{"formula": "BaSrLiReO6", "sg": "F-43m, No. 216", "case": "tungsten on the rhenium site (WRe), 1 out of 4", "xc": "r2SCAN+rVV10", "remark": "doubtful: it includes the strain energy of another functional's geometry", "substitutional energy [eV]": -0.7}
{"formula": "AlBNP", "sg": "P3m1", "case": "Ge substituting for Al, 1 in 9", "xc": "PBE+D3(BJ)", "substitutional energy [eV]": 1.8}
{"formula": "NbWS3Se", "sg": "P1, No. 1", "case": "tellurium on the selenium site (TeSe) (next to 2 Nb and 1 W), 1 out of 4", "xc": "PET-MAD-S 1.6 (machine-learned potential)", "remark": "doubtful: it includes the strain energy of another functional's geometry", "substitutional energy [eV]": 0.9}
{"formula": "Ba2ZrSnO6", "sg": "Fm-3m, No. 225", "case": "chlorine on the oxygen site (ClO), 1 out of 24", "xc": "r2SCAN+rVV10", "remark": "doubtful: it includes the strain energy of another functional's geometry", "substitutional energy [eV]": 5.9}
{"formula": "NbPt2Al3", "sg": "Pmc21", "case": "Cu substituting for Pt (11-fold site), 1 in 8", "xc": "PET-OMAD-S (machine-learned potential)", "substitutional energy [eV]": 1.2}
{"formula": "Ga2PAs", "sg": "Pm", "case": "Ge substituting for As (site 1 of 3), 1 in 6", "xc": "DFT-PBEsol", "remark": "doubtful", "substitutional energy [eV]": 1.2}
{"formula": "NbWMo2S8", "sg": "P1, No. 1", "case": "phosphorus on the sulfur site (PS) (site 5 of 8), 1 out of 24", "xc": "PET-MAD-S 1.6 (machine-learned potential)", "remark": "doubtful: it includes the strain energy of another functional's geometry", "substitutional energy [eV]": 1.5}
{"formula": "Sn3S5Se", "sg": "P3m1, No. 156", "case": "bismuth on the selenium site (BiSe), 1 out of 4", "xc": "DFT (LDA)", "remark": "doubtful: it includes the strain energy of another functional's geometry", "substitutional energy [eV]": 1.3}
{"formula": "ScGaO3", "sg": "Cm, No. 8", "case": "cadmium on the scandium site (CdSc) (6-fold site), 1 out of 6", "xc": "MACE-MPA-0+D3(BJ) (machine-learned potential)", "substitutional energy [eV]": 6.5}
{"formula": "Ge2SiC", "sg": "P-4m2, No. 115", "case": "antimony on the silicon site (SbSi), 1 out of 8", "xc": "MACE-MPA-0 (machine-learned potential)", "remark": "doubtful: it relaxed to a cell whose proportions differ from the given one's by over 8%", "substitutional energy [eV]": 0.6}
{"formula": "Ge", "sg": "P-3m1, No. 164", "case": "tin at a substitutional site (SnGe), 1 out of 36", "xc": "LAK", "remark": "doubtful: it includes the strain energy of another functional's geometry", "substitutional energy [eV]": 0.4}
{"formula": "Cu", "case": "gold at a substitutional site (AuCu), 1 out of 27", "xc": "PET-OMat-S (machine-learned potential)", "substitutional energy [eV]": 0.0}
{"formula": "W2MoN3", "sg": "P-6m2, No. 187", "case": "carbon on the nitrogen site (CN) (next to 6 W), +2% (0001) epitaxial strain, dopant fraction 1/12", "xc": "DFT-r2SCAN", "substitutional energy [eV]": -1.0}
{"formula": "Bi2GaAlO6", "sg": "R3, No. 146", "case": "tin on the bismuth site (SnBi) (site 1 of 2), 1 out of 8", "xc": "MACE-MPA-0+D3(BJ) (machine-learned potential)", "substitutional energy [eV]": 0.4}
{"formula": "Li4NF", "sg": "I41/a, No. 88", "case": "oxygen on the nitrogen site (ON), 1 out of 8", "xc": "MACE-MPA-0 (machine-learned potential)", "substitutional energy [eV]": -3.3}
{"formula": "NbMoSSe3", "sg": "P3m1, No. 156", "case": "iodine on the selenium site (ISe) (site 1 of 3), 1 out of 12", "xc": "PBE+D2", "remark": "doubtful: it includes the strain energy of another functional's geometry", "substitutional energy [eV]": 0.6}